DFT results

## tetragonal inverse spinel magnesium orthostannate
DFT-r2SCAN results
remark: signs depend on the cell's orientation
r41^el: 0.00 pm/V

## infinite-layer SrCuO2 (space group P4/mmm), at 600 K
DFT-r2SCAN results
frequency at which the normalised accumulated lattice thermal conductivity reaches 50%: 104 1/cm
frequency at which the normalised accumulated lattice thermal conductivity reaches 90%: 274 1/cm

## tetragonal Sr2CuO2F2 (space group I4/mmm), T/K = 600
DFT-r2SCAN results
median phonon MFP for thermal transport: 8.2 nm
median speed of heat-carrying phonons: 2.9 km/s
median relaxation time of heat-carrying phonons: 2.9 ps

## monoclinic Zn2Sn2SbAs3 (space group C2)
HSE06 with spin–orbit coupling results
intrinsic σ/τ at 300 K: 8.2e-05 ×10¹⁸ per Ω m s
intrinsic σ/τ at 600 K: 0.022 ×10¹⁸ per Ω m s
intrinsic σ/τ at 900 K: 0.18 ×10¹⁸ per Ω m s